{"formula": "ordered NaLi2P0.5Sb0.5", "sg": "Pmm2", "xc": "PET-MAD-S 1.6 (machine-learned potential)", "V/N [Å3/atom]": 20.4}
{"formula": "Cs2ZnF4", "sg": "I4/mmm", "xc": "PBEsol", "second-order elastic constant C33 [GPa]": 48.35, "second-order elastic constant C44 [GPa]": 8.92, "VRH Poisson's ratio": 0.310, "polycrystalline P-wave velocity [km s⁻¹]": 3.183, "S-wave velocity of the polycrystalline material [km s⁻¹]": 1.669, "elastic Debye temperature θ_D [K]": 209.7}
{"formula": "Cs2Li4Br5Cl", "sg": "I-42m", "case": "+2.4% shear deformation between [100] and [001]", "xc": "r²SCAN", "remark": "without LO-TO splitting", "top zone-centre optical mode [cm-1]": 375}
{"formula": "RuNi3Si8", "sg": "Pm-3m", "xc": "r²SCAN", "electronic density of states near the Fermi level (within about 0.4 eV) [states/eV per atom]": 0.212}
{"formula": "Nb4Mo", "sg": "I4/m", "case": "+1% (001) biaxial strain, out-of-plane dimension fixed", "xc": "PET-OMAD-S (machine-learned potential)", "remark": "without LO-TO splitting", "top zone-centre optical mode [cm-1]": 205}
{"formula": "W3Si4", "sg": "I4/mmm", "xc": "TM", "V/N [Å3/atom]": 13.7}
{"formula": "ordered Mo0.75W0.25N", "sg": "P-6m2", "case": "uniaxial strain ε = +0.8% along [11-20]", "xc": "r²SCAN", "electronic density of states near the Fermi level (within about 0.2 eV) [states/eV per atom]": 0.511, "elastic strain energy [meV atom⁻¹]": 1.089, "σ_uniaxial (tensile > 0) [GPa]": 4.224}
{"formula": "WReS3Te", "sg": "P3m1", "xc": "optB88-vdW", "electronic density of states near the Fermi level (within about 0.2 eV) [states/eV per atom]": 0.403}